ordered AlSb0.5As0.5 (P-4m2, #115), Zn interstitial defect (Zn_i), alloy with ordered site occupancies by DD-RSH-CAM → shortest Zn–As bond length, q = +2 2.57 angstrom, shortest Zn–Al bond length, q = +1 2.75 angstrom, shortest Zn–Al bond length, q = 0 2.72 angstrom